Simulation summary

| Formula | System | Functional | Intrinsic atomic orbital charge on Ce [e] | Mean intrinsic atomic orbital charge per glycinate ligand [e] | Intrinsic atomic orbital charge on the hydroxide ligand [e] | Mean intrinsic atomic orbital charge per water ligand [e] | Intrinsic atomic orbital charge on the most positive H [e] | Spin population on Ce |
|---|---|---|---|---|---|---|---|---|
| water-solvated [Ce(C2H4NO2)2(OH)(H2O)3] complex | dodecahedral, doublet, ligand bound by 2 amine N and 2 carboxyl O; ligand, in any protonation state: glycinate | ωB97M-V/SMD//B3LYP-D4 with no outer waters | 1.33 | -0.57 | -0.53 | 0.11 | 0.425 | 1.01 |